{"compound": "Cd3ZnTeSSe2", "space_group": "Cm", "method": "HSE06@PBE", "calculated band gap [eV]": 1.5}
{"compound": "AlBAs2", "space_group": "R3m", "system": "(11-20) surface, 5.5 Å film", "method": "HSE06 hybrid DFT", "E_vac − E_VBM [eV]": 4.7}
{"compound": "AgRh3", "space_group": "Pm-3m", "method": "GGA-PBEsol", "remark": "doubtful", "mean density of states in a window of roughly ±0.4 eV centred on EF [states/eV per atom]": 1.611}
{"compound": "Hf3ZrN4", "space_group": "Pm-3m", "method": "GGA-PBE", "a-axis length [angstrom]": 4.557}